Computed values

Nb3Zn2 in I4/mmm by PET-MAD-S 1.6 (machine-learned potential) => bulk modulus 122 GPa
Ge7C in P-43m by MACE-MPA-0 (machine-learned potential) => bulk modulus 78 GPa
C3H5Br5NNb in Pna21 by PET-MAD-S 1.6+D3(BJ) (machine-learned potential) => bulk modulus 8 GPa
Ba<sub>2</sub>Ca<sub>2</sub>ZnCd in Amm2, no. 38 by PET-OMat-S (machine-learned potential) => bulk modulus 15 GPa
BePbN<sub>2</sub> in I-42d, no. 122, at the lattice parameters of BeGeN<sub>2</sub> by GGA-PBEsol => bulk modulus 361 GPa
manganese monosilicide in P2<sub>1</sub>3, no. 198, at the lattice parameters of WSi by GGA-PBEsol => bulk modulus 57 GPa
Ti2TaMoCu2 in P4mm by GGA-PBEsol => bulk modulus 174 GPa
Y<sub>2</sub>AuAg<sub>3</sub> in P4mm, no. 99 by HSE => bulk modulus 82 GPa
Ca<sub>2</sub>MgS<sub>3</sub> in P-3m1, no. 164 by MACE-MPA-0 (machine-learned potential) => bulk modulus 61 GPa
BaPdCl<sub>6</sub> in R-3m, no. 166 by PET-OMat-S+D3(BJ) (machine-learned potential) => bulk modulus 27 GPa
AgAlPbSe<sub>4</sub> in I-4, no. 82 by PET-OMAD-S (machine-learned potential) => bulk modulus 27 GPa
La<sub>4</sub>RhCu<sub>3</sub> in Pmm2, no. 25 by r²SCAN => bulk modulus 55 GPa
VCu<sub>3</sub> in Pmmn, no. 59 by r²SCAN => bulk modulus 180 GPa
Pt<sub>3</sub>ZrO in Pm-3m, no. 221 by GGA-PBEsol => bulk modulus 202 GPa
NiAl2 in Fm-3m by PET-OMat-S (machine-learned potential) => bulk modulus 106 GPa
Ti4Ag3 in I4/mmm by MACE-MPA-0 (machine-learned potential) => bulk modulus 116 GPa
Zr<sub>4</sub>AuIn<sub>3</sub> in P4/mmm, no. 123 by SevenNet-0 (machine-learned potential) => bulk modulus 103 GPa
Mn<sub>3</sub>Ag<sub>4</sub>In in I4/mmm, no. 139 by MACE-MPA-0 (machine-learned potential) (remark: not the ground state) => bulk modulus 76 GPa
BSiPN<sub>4</sub> in R3, no. 146 by PET-OMat-S (machine-learned potential) => bulk modulus 205 GPa
V2Ta5 in I4/mmm by MACE-MPA-0 (machine-learned potential) => bulk modulus 194 GPa
TiNb3Co7Cu in R3m by MACE-MPA-0 (machine-learned potential) => bulk modulus 209 GPa
CoAuInSb in P-1, no. 2 by PET-OMat-S (machine-learned potential) => bulk modulus 90 GPa
KClF6 in R-3m by BLYP+D3 => bulk modulus 40 GPa
chromium diarsenide in P-6m2, no. 187 by GGA-PBEsol => bulk modulus 111 GPa